We ran DFT (PBE) on Hf2AsO2Cl (P21) and found that its reciprocal of the direction-averaged inverse hole effective mass is 0.638 m_e.

We ran DFT (PBEsol) on the (11-20) surface of HfTaC2 (R-3m) (8.0 Å film) and found that its WF is 3.76 eV.

When LiSbTe2 (100) (P-421m) (t_film = 14.6 Å) is calculated with DFT (PBEsol), the specific surface energy is 0.21 J/m^2.

We ran DFT (PBEsol) on neutral antisite Ti on the Zr sublattice (Ti(Zr)) in ordered Zr0.5Ti0.5Si2 (F222) (calculated in a cell of 36 atoms) and found that its mean outward displacement of first-shell atoms from the defect site is -0.058 Å and its maximum atomic displacement in the host lattice is 0.071 Å.

When a neutral vacancy on the Si sublattice (v(Si)) in ordered V3Ge0.5Si0.5 (Pm-3) (32-atom host supercell, chemical potentials taken from the elemental phases) is calculated with DFT (PBE), the defect formation energy is 5.02 eV.

We ran r2SCAN+rVV10 on copper silver indium selenide (CuAgIn2Se4) (I-4) and found that its Debye temperature from elastic constants is 195.3 K.

When the (110) facet of tin selenide (SnSe2) (I-42d) (t_film = 8.9 Å) is calculated with DFT (PBE), the ionization energy is 6.12 eV.

When the (11-20) surface of LaLuO3 (P3m1) (5.6 Å film) is calculated with PBE+D3, the specific surface energy is 1.39 J/m^2.